Computed values

Pt(111) (clean surface), ordered monolayer of the carboxylic acid C13H26O2 (R-COOH → RCOO* + ½ H2, R = dodecyl), molecular coverage 5 nm⁻², 1 per periodic cell
functional: BEEF-vdW on rev-vdW-DF2 geometries
remark: not checked against measurements
average reaction energy per adsorbate (uncoated surface and gas as reference, negative = favourable): -0.52 eV
substrate work function before coating: 5.92 eV

bare tetragonal SrTiO3(001), TiO2-ended, ordered monolayer of the alcohol C10H5F17O (R-OH → RO* + H*, R = 1H,1H,2H,2H-perfluorodecyl, H* on a surface anion), 2.2 molecules per nm², 2 per cell
functional: rev-vdW-DF2
remark: not checked against measurements
average reaction energy per adsorbate (uncoated surface and gas as reference, negative = favourable): -2.10 eV
grafting energy per unit area from the vapour onto the ungrafted surface (negative = favourable): -4.6 eV/nm²

bare RuAl(110), ordered monolayer of the amine C6H7N (R-NH2 → RNH2*, R = phenyl), 3.99 molecules per nm², 2 per cell
functional: BEEF-vdW on rev-vdW-DF2 geometries
remark: not checked against measurements; r2SCAN+rVV10's magnetism here may be an artefact
average reaction energy per adsorbate (uncoated surface and gas as reference, negative = favourable): -0.35 eV
substrate work function before coating: 4.92 eV

bare Ta(110), ordered monolayer of the phosphonic acid C4H11O3P (R-PO(OH)2 → RPO3* + H2, R = butyl), 3.72 molecules per nm², 2 per cell
functional: r2SCAN+rVV10 on rev-vdW-DF2 geometries
remark: not checked against measurements
average reaction energy per adsorbate (uncoated surface and gas as reference, negative = favourable): -4.75 eV
substrate work function before coating: 5.01 eV